DFT results

Within r²SCAN, RbBa7Sc4Nb4O24 [P-43m] is found to have a density ρ of 5.88 g cm⁻³, an E_compound − E_competing phases of 23 meV/atom and a cohesive energy E_c of 6.42 eV atom⁻¹.
Within r²SCAN, rhombohedral Ta4Nb3C6 [R3] is found to have a computed band gap of 0.00 eV.
ZnCl2 [P42/nmc] was studied in r2SCAN+U, scaled to measurement, where its r²SCAN+U emission energy E_em of Mn²⁺ equals 2.39 eV.
tetragonal ordered Ba0.2Ca0.8O [I4/m] (face: (0 0 1)) was studied in r²SCAN, where its weighted surface energy γ̄ (Wulff shape) equals 0.57 J/m^2, its Wulff area fraction of the main facet family equals 63 %, its Wulff shape flatness equals 1.13, its elongation of the equilibrium morphology equals 1, its sphericity (Wulff construction) equals 0.81 and its 5 nm particle formation energy equals -2.952 eV atom⁻¹.
Within the study of adsorption in HSE06+D4 (starting from r2SCAN+rVV10's structures), triclinic Sc3Ge6SbTe12 (10-1) [P-1] (slab: large) is found to have an adsorption energy E_ads of CO calculated using HSE06 with the D4 dispersion correction of -0.78 eV.
The (0001) surface of Cu2C3Se2 [P-3m1] was studied in r²SCAN, where its surface formation energy equals 0.05 J/m^2.
Within r²SCAN, trigonal Zr12Au4C9Bi6 (0001) [P31m] is found to have a surface formation energy of 0.08 J/m^2.
HfTe3O8 [Ia-3] (carriers: electrons) was studied in HSE06 with spin-orbit coupling where it matters, over all directions, where its electron effective mass equals 1.05 m_0.